DFT results

vdW-DF-cx run on ordered La2YSb1.5P0.5 in #38 (remark: doubtful: it includes the strain energy of another functional's geometry) finished: energy of mixing from La2YSb2 and La2YP2 in the P4/mbm structure = 20.15 meV/atom